Calculated properties

Formula, Symmetry, System, Theory, Result
trigonal Sn6CuAu2Ni3, P-31m, -, PBEsol, density of states N(E) averaged over approximately EF ± 0.4 eV 0.425 states/eV per atom
Hf4CN, I-4m2, -, OFR2, density of states N(E) averaged over approximately EF ± 0.4 eV 0.430 states/eV per atom
tetragonal Co2B, I4/mcm, "Ta replacing Co, 1 out of 16", HSE06, density of states N(E) averaged over approximately EF ± 0.4 eV 0.216 states/eV per atom; spin polarization ratio near the Fermi energy 6.32 %; total spin moment ms of the cell 22.14 Bohr magnetons; maximum site-projected spin moment 1.980 Bohr magnetons
tetragonal NiFeZr4, I422, "Co replacing Fe, 1 out of 4", HISS, density of states N(E) averaged over approximately EF ± 0.4 eV 0.608 states/eV per atom
Hf2Cr3Mn, R-3m, "neutral Cr vacancy, 24-atom cell", SCAN+rVV10, density of states N(E) averaged over approximately EF ± 0.4 eV 0.909 states/eV per atom
Mg6IrZn, I4/mmm, "Cu substituting for Zn, 1 in 9", HSE12s, density of states N(E) averaged over approximately EF ± 0.4 eV 0.263 states/eV per atom
Sr2Ag3In4Sn, P-4m2, -, r2SCAN+SOC, density of states N(E) averaged over approximately EF ± 0.4 eV 0.387 states/eV per atom
monoclinic MgSr2Ba, C2/m, "neutral Sr on the Ba site, 32-atom supercell", r2SCAN, density of states N(E) averaged over approximately EF ± 0.4 eV 1.104 states/eV per atom
tetragonal Ru2EuP2, I4/mmm, "neutral P on the Ru site, 25-atom supercell", vdW-DF2, density of states N(E) averaged over approximately EF ± 0.4 eV 1.200 states/eV per atom; spin polarization ratio near the Fermi energy 66.02 %; total spin moment ms of the cell 33.87 Bohr magnetons; maximum site-projected spin moment 6.465 Bohr magnetons
tetragonal Ga4Y3La, P4/mmm, "Al replacing Ga, 1 out of 16", PBEsol, density of states N(E) averaged over approximately EF ± 0.4 eV 0.512 states/eV per atom
CaNi5Al7, C2, -, PBEsol, density of states N(E) averaged over approximately EF ± 0.4 eV 0.482 states/eV per atom
Ta7Nb7V7C12P2, P1, middle pair, PBEsol, density of states N(E) averaged over approximately EF ± 0.4 eV 0.527 states/eV per atom
Ba3Mg4Zn4, I-42m, "K substituting for Ba, 1 in 9", HISS, density of states N(E) averaged over approximately EF ± 0.4 eV 0.676 states/eV per atom
tetragonal AlPtPd2, P4/mmm, -, HSE06, density of states N(E) averaged over approximately EF ± 0.4 eV 0.559 states/eV per atom
orthorhombic Cu5Ni7, Pmm2, -, HSE06, density of states N(E) averaged over approximately EF ± 0.4 eV 0.318 states/eV per atom; spin polarization ratio near the Fermi energy -26.09 %; maximum site-projected spin moment 0.884 Bohr magnetons
orthorhombic Pd4Sr3Sb4, Pmmm, "neutral Sr on the Sb site (3-fold site), 33-atom supercell", r2SCAN, density of states N(E) averaged over approximately EF ± 0.4 eV 0.289 states/eV per atom
triclinic Ni2Co3Fe, P-1, -, PBEsol, density of states N(E) averaged over approximately EF ± 0.4 eV 1.070 states/eV per atom; spin polarization ratio near the Fermi energy -53.48 %; maximum site-projected spin moment 2.608 Bohr magnetons
PdAl3, P21/m, "Cd substituting for Al (3-fold site), 3.33% Cd", PBEsol, density of states N(E) averaged over approximately EF ± 0.4 eV 0.273 states/eV per atom
monoclinic Mo2Ti4Ge5, C2/c, -, r2SCAN+SOC, density of states N(E) averaged over approximately EF ± 0.4 eV 0.578 states/eV per atom
Pt2Sn3, P63/mmc, "Ni substituting for Sn (10-fold site), 16.7% Ni", HSE06, density of states N(E) averaged over approximately EF ± 0.4 eV 0.274 states/eV per atom; spin polarization ratio near the Fermi energy -1.23 %; total spin moment ms of the cell 1.062 Bohr magnetons; maximum site-projected spin moment 1.011 Bohr magnetons
Ba3Sr, P-6m2, "Lu substituting for Ba (next to 12 Ba), 1 in 27", r2SCAN+SOC, density of states N(E) averaged over approximately EF ± 0.4 eV 1.678 states/eV per atom
tetragonal NbTiGe, I4/mmm, -, HSEsol, density of states N(E) averaged over approximately EF ± 0.4 eV 0.457 states/eV per atom
SrSc2In3, P4/mmm, -, HSE06, density of states N(E) averaged over approximately EF ± 0.4 eV 0.513 states/eV per atom
hexagonal Lu5Ge3O, P63/mcm, "neutral O-site vacancy, 36-atom supercell", PBEsol, density of states N(E) averaged over approximately EF ± 0.4 eV 0.377 states/eV per atom
trigonal Mn2Cu2Ca3Sb4, P-3m1, -, HSE06, density of states N(E) averaged over approximately EF ± 0.4 eV 0.067 states/eV per atom; maximum site-projected spin moment 4.374 Bohr magnetons
orthorhombic Al3MnV12, Pmmm, "neutral vanadium-site vacancy (site 2 of 5), 32-atom supercell", r2SCAN+rVV10, density of states N(E) averaged over approximately EF ± 0.4 eV 1.018 states/eV per atom
cubic Fe13Ge3, Pm-3m, "Sc replacing Fe (site 1 of 4), 1 out of 26", PBEsol, density of states N(E) averaged over approximately EF ± 0.4 eV 1.011 states/eV per atom; spin polarization ratio near the Fermi energy 1.76 %; total spin moment ms of the cell 44.63 Bohr magnetons; maximum site-projected spin moment 2.422 Bohr magnetons
hexagonal GaPtU, P-62m, -, HSE06, density of states N(E) averaged over approximately EF ± 0.4 eV 0.407 states/eV per atom; spin polarization ratio near the Fermi energy 12.91 %; maximum site-projected spin moment 2.089 Bohr magnetons
tetragonal InLa2MgN, P4/mmm, "neutral Mg-site vacancy, 30-atom supercell", HSE06, density of states N(E) averaged over approximately EF ± 0.4 eV 0.392 states/eV per atom
TaMnGe, P-62m, "W substituting for Ta, 1 in 9", mBEEF, density of states N(E) averaged over approximately EF ± 0.4 eV 0.737 states/eV per atom; spin polarization ratio near the Fermi energy -19.85 %; total spin moment ms of the cell 25.14 Bohr magnetons; maximum site-projected spin moment 3.130 Bohr magnetons
tetragonal SnNi2Ti2, P42/mnm, "neutral Sn-site vacancy, 40-atom supercell", optPBE-vdW, density of states N(E) averaged over approximately EF ± 0.4 eV 0.755 states/eV per atom
tetragonal In2ZnBa4, I4/mmm, "Ga replacing Zn, 1 out of 4", mBEEF, density of states N(E) averaged over approximately EF ± 0.4 eV 0.888 states/eV per atom